Computed values

ωB97M-V//r2SCAN+rVV10 run on amorphous HfO2 surface bearing 6.7 OH groups per nm², reaction HfCl4 → HfCl3* + Cl* at a full inhibitor layer of bis(dimethylamino)dimethylsilane (bound by SiMe2(NMe2)2 + H* → SiC4H12N* + C2H7N; 1.7 per nm²), 1.19 nm² supercell (remark: not checked against measurements; includes a rearrangement of the surface; one patch of a glass that a learned potential made) finished: E_TS − E(separated reactants) = -1.46 eV, energy barrier with respect to the adsorbed state = 1.06 eV, TS energy on the inhibited surface relative to that on the uninhibited surface, each at its best site = 1.08 eV, adsorbed-product state energy with respect to the isolated reactants = -1.59 eV
HSE06 run on germanium dangling bond back-bonded to three germanium atoms near the interface of GeO2 with Ge(001), 0.8 Å on the germanium side of interface no. 1 (remark: one site in one model) finished: net magnetic moment (spin only) in charge state 0 = 1 Bohr magnetons, closest-neighbor bond length of the Ge atom, to another Ge, charge state 0 = 2.418 Å, IAO charge of the Ge atom, charge state 0 = 0.02 e, peak single-atom spin from Hirshfeld population analysis, on Ge, in the 0 charge state = 0.51 Bohr magnetons
r2SCAN run on Re at the Σ13 (510)[001] STGB in bcc Mo, one impurity atom per 0.76 nm² (remark: this method missed its lab check) finished: solute binding energy at the most stable site relative to a substitutional site in bulk Mo, negative if bound = -0.29 eV
r2SCAN+rVV10 on rescaled rev-vdW-DF2 geometries run on Al-terminated θ-CuAl2(001) with one Cu atom 1.0 Å below the surface replaced by Ru (remark: the same calculation in rev-vdW-DF2 missed its lab check on pure metals) finished: formation energy of substitutional Ru on the Cu site (referenced to the elemental solids) = -1.22 eV, energy of segregation from the corresponding site 3.5 Å deep to this site (negative if favorable) = -0.25 eV
r2SCAN run on amorphous In-Ga-Zn oxide (In:Ga:Zn = 5:1:3), O atom (bonded to 1 In, 1 Ga and 1 Zn; 1.89 Å from the defect) at an O vacancy holding two H (charge +2; as one H on metal and a hydroxyl; the missing O was bonded to 3 In and 1 Ga; nearest metals Ga at 1.8 Å, In at 2.3 Å, In at 2.3 Å, In at 2.3 Å and In at 3.5 Å) (remark: such values missed their lab check; a learned potential made the glass) finished: NQCC C_Q for ¹⁷O = 4.72 MHz, EFG asymmetry parameter η = 0.14
scalar-relativistic Hartree-Fock run on neutral O atom interacting with a neutral I atom in vacuum, lowest electronic state found, relative to the separated-atom limit (remark: not checked against measurements) finished: interaction energy ΔE_int at 1.8 Å = 0.165 eV
r2SCAN+rVV10 run on amorphous-phase ZrO2, reaction Zr-O + H2O → Zr-OH + H-O of one molecule with one Zr-O bond, at one 1.96 Å bond picked for a low product, with the attacked Zr bonded to 6 O, and the leaving O to 2 Zr at an angle of 146° to the bond, with the molecule beside it, before it reacts (remark: a learned potential made the glass; other bonds change too) finished: r(Zr_attacked–O_leaving) = 2.12 Å, Zr–O distance (attacked atom to the molecule's O) = 2.34 Å, internuclear distance r from the transferred H to the O of the attacking molecule = 1.00 Å, distance d(O–H) between the leaving and transferred atoms = 2.43 Å
r2SCAN + a wind-force scattering model run on Rh [Fm-3m, #225], exchange of a solute Ta atom with a neighboring Rh vacancy, hop length 2.69 Å, hop vector (0, 0.5, 0.5) in units of the lattice vectors a, b, c (remark: this method missed its lab check; its sign is often wrong in transition metals) finished: K (= Z*_w·ρ, j ∥ jump direction, negative along the electron flow) = 95 μΩ·cm
RPBE run on (118)[1-10] STGB in C11b WSi2 (remark: not checked against measurements) finished: GB energy = 2.040 J/m^2
r2SCAN + Boltzmann transport with a constant mean free path run on TlZr2C MAX phase, at the r2SCAN equilibrium geometry (remark: this method missed its lab check; so anisotropic that a polycrystal's value can lie far from the mean) finished: ordinary R_H at 295 K (H ∥ a, low-field limit, negative if electron-like) = 15.3 ×10⁻¹⁰ m³/C, R_H (ordinary, B → 0, B ∥ c, T = 295 K, negative if electron-like) = 5.02 ×10⁻¹⁰ m³/C, directional mean of the ordinary Hall coefficient for ω_cτ ≪ 1 at 295 K (R_H < 0 for electrons) = 11.9 ×10⁻¹⁰ m³/C
transition-state theory on rev-vdW-DF2//r2SCAN+rVV10 (no better than guessing on published processes) run on bare Cu(111) versus 4H-SiC(0001), with one OH on each top Si atom, initial uptake of HfCl4 with no inhibitor, precursor at 10 Pa (remark: this method missed its lab check on sticking probabilities; first steps on ideal surfaces, not a film's selectivity; the limits are for a further step that takes 1 s or no time; this approach missed its lab check on selectivity) finished: lower limit of lg of the ratio of uptake rates, Cu(111) over hydroxylated SiC, at 150 °C = -8.8, lower limit of lg of the ratio of uptake rates, Cu(111) over hydroxylated SiC, at 250 °C = -10.1, lower limit of lg of the ratio of uptake rates, Cu(111) over hydroxylated SiC, at 350 °C = -10.6, upper-bound log₁₀ uptake-rate ratio, Cu(111)/hydroxylated SiC, at 150 °C = 0.0, upper-bound log₁₀ uptake-rate ratio, Cu(111)/hydroxylated SiC, at 250 °C = 0.1, upper-bound log₁₀ uptake-rate ratio, Cu(111)/hydroxylated SiC, at 350 °C = 0.4
ωB97X-D3(BJ) run on gaseous MoCl(CO)5⁺, triplet, cation of: pentacarbonylchloromolybdenum finished: Hirshfeld charge on Mo = 0.41 e, Hirshfeld charge on Cl = -0.11 e, Hirshfeld q_min(CO ligand) = 0.13 e, highest q_Hirshfeld among the carbonyl ligands = 0.17 e, Hirshfeld spin density on Mo = 1.27, Hirshfeld spin density on Cl = 0.32